Calculations on the Sc–N complex (Sc_{Ga}–N_{i}) in wurtzite gallium nitride (space group P6_3mc, #186) (charge 0, C1 but nearly Cs symmetry, local vibrational mode: the highest of 3, mainly a stretch of N-N) with r2SCAN yield a ν_harm(¹⁵N) − ν_harm(¹⁴N) for isotopic substitution of the defect N of -25.4 cm-1 and a Δω_harm (¹⁴N → ¹⁵N, one N at 1.34 Å from the defect N) of -17.2 cm-1.